P31c Si3N4(10-10) on Fm-3m Ir(100), which rearranged by r2SCAN+rVV10 (remark: an idealized interface; this method failed its lab check) → inverse interfacial capacitance density including ionic relaxation -1.1 m²/F, additional equivalent oxide thickness (EOT) including ionic relaxation -0.4 Å
Mg(OH)₂(0001) on top of Ru(0001) by r2SCAN+rVV10 (remark: an idealized interface; this method failed its lab check) → inverse interfacial capacitance density including ionic relaxation -7.1 m²/F, additional equivalent oxide thickness (EOT) including ionic relaxation -2.4 Å
cubic C(100) on top of tetragonal MoO₂(001) by r2SCAN+rVV10 (remark: an idealized interface; this method failed its lab check) → inverse interfacial capacitance density including ionic relaxation -2.7 m²/F, additional equivalent oxide thickness (EOT) including ionic relaxation -0.9 Å
Lu₂O₃(110) on top of NiAl(110) by r2SCAN+rVV10 (remark: an idealized interface; this method failed its lab check) → inverse interfacial capacitance density including ionic relaxation 0.3 m²/F, additional equivalent oxide thickness (EOT) including ionic relaxation 0.1 Å
tetragonal BaTiO₃(110) (distorted by relaxation) on top of 1L WSe₂ by r2SCAN+rVV10 (remark: it rests on a soft mode; an idealized interface; this method failed its lab check) → inverse interfacial capacitance density including ionic relaxation 9.3 m²/F, additional equivalent oxide thickness (EOT) including ionic relaxation 3.2 Å
Ca(OH)₂(0001) on top of bcc W(110) by r2SCAN+rVV10 (remark: an idealized interface; this method failed its lab check) → inverse interfacial capacitance density including ionic relaxation -3.0 m²/F, additional equivalent oxide thickness (EOT) including ionic relaxation -1.0 Å
AlN(10-10) on top of hexagonal Co(10-11) by r2SCAN+rVV10 (remark: an idealized interface; this method failed its lab check) → inverse interfacial capacitance density including ionic relaxation -1.2 m²/F, additional equivalent oxide thickness (EOT) including ionic relaxation -0.4 Å
cubic C(100) on top of Pd(100) by r2SCAN+rVV10 (remark: an idealized interface; this method failed its lab check) → inverse interfacial capacitance density including ionic relaxation -2.0 m²/F, additional equivalent oxide thickness (EOT) including ionic relaxation -0.7 Å
ScAlN₂(110) on top of Al(110) by r2SCAN+rVV10 (remark: carriers leaked into the film; an idealized interface; this method failed its lab check) → inverse interfacial capacitance density including ionic relaxation -0.4 m²/F, additional equivalent oxide thickness (EOT) including ionic relaxation -0.1 Å
Pbca HfO2(010) on Fm-3m Cu(100) by r2SCAN+rVV10 (remark: an idealized interface; this method failed its lab check) → inverse interfacial capacitance density including ionic relaxation -0.7 m²/F, additional equivalent oxide thickness (EOT) including ionic relaxation -0.2 Å
Fm-3m MgO(100) on Fm-3m Pt(100) by r2SCAN+rVV10 (remark: an idealized interface; this method failed its lab check) → inverse interfacial capacitance density including ionic relaxation -0.7 m²/F, additional equivalent oxide thickness (EOT) including ionic relaxation -0.2 Å
trigonal La₂O₃(0001) on top of Ti(0001) by r2SCAN+rVV10 (remark: an idealized interface; this method failed its lab check) → inverse interfacial capacitance density including ionic relaxation -1.5 m²/F, additional equivalent oxide thickness (EOT) including ionic relaxation -0.5 Å
Pnma YAlO3(001) on P42/mnm IrO2(100) by r2SCAN+rVV10 (remark: an idealized interface; this method failed its lab check) → inverse interfacial capacitance density including ionic relaxation 1.4 m²/F, additional equivalent oxide thickness (EOT) including ionic relaxation 0.5 Å
tetragonal ZrO₂(100) (distorted by relaxation) on top of RuAl(110) by r2SCAN+rVV10 (remark: it rests on a soft mode; an idealized interface; this method failed its lab check) → inverse interfacial capacitance density including ionic relaxation 1.1 m²/F, additional equivalent oxide thickness (EOT) including ionic relaxation 0.4 Å
SrF₂(111) on top of Mo(110) by r2SCAN+rVV10 (remark: an idealized interface; this method failed its lab check) → inverse interfacial capacitance density including ionic relaxation -2.2 m²/F, additional equivalent oxide thickness (EOT) including ionic relaxation -0.8 Å
La₂Si₂O₇(001) on top of RuO₂(101) by r2SCAN+rVV10 (remark: an idealized interface; this method failed its lab check) → inverse interfacial capacitance density including ionic relaxation 3.5 m²/F, additional equivalent oxide thickness (EOT) including ionic relaxation 1.2 Å
SiO₂(001) [P4₁2₁2] on top of Mo(100) by r2SCAN+rVV10 (remark: an idealized interface; this method failed its lab check) → inverse interfacial capacitance density including ionic relaxation -2.1 m²/F, additional equivalent oxide thickness (EOT) including ionic relaxation -0.7 Å
cubic C(100) on top of VN(100) by r2SCAN+rVV10 (remark: carriers leaked into the film; an idealized interface; this method failed its lab check) → inverse interfacial capacitance density including ionic relaxation -1.5 m²/F, additional equivalent oxide thickness (EOT) including ionic relaxation -0.5 Å
hexagonal BN(0001) on top of graphene by r2SCAN+rVV10 (remark: an idealized interface; this method failed its lab check) → inverse interfacial capacitance density including ionic relaxation 5.7 m²/F, additional equivalent oxide thickness (EOT) including ionic relaxation 2.0 Å
R-3c Al2O3(0001) on monolayer MoS2 by r2SCAN+rVV10 (remark: an idealized interface; this method failed its lab check) → inverse interfacial capacitance density including ionic relaxation -0.7 m²/F, additional equivalent oxide thickness (EOT) including ionic relaxation -0.3 Å
ferroelectric orthorhombic ZrO₂(100) on top of Mo(100) by r2SCAN+rVV10 (remark: an idealized interface; this method failed its lab check) → inverse interfacial capacitance density including ionic relaxation -0.3 m²/F, additional equivalent oxide thickness (EOT) including ionic relaxation -0.1 Å
TeO₂(100) on top of Cu(111) by r2SCAN+rVV10 (remark: an idealized interface; this method failed its lab check) → inverse interfacial capacitance density including ionic relaxation -1.0 m²/F, additional equivalent oxide thickness (EOT) including ionic relaxation -0.4 Å
P4/nmm BiOCl(001) on P63/mmc Ti(10-11) by r2SCAN+rVV10 (remark: an idealized interface; this method failed its lab check) → inverse interfacial capacitance density including ionic relaxation 2.9 m²/F, additional equivalent oxide thickness (EOT) including ionic relaxation 1.0 Å
CaF₂(111) on top of 1L GaSe by r2SCAN+rVV10 (remark: an idealized interface; this method failed its lab check) → inverse interfacial capacitance density including ionic relaxation 5.2 m²/F, additional equivalent oxide thickness (EOT) including ionic relaxation 1.8 Å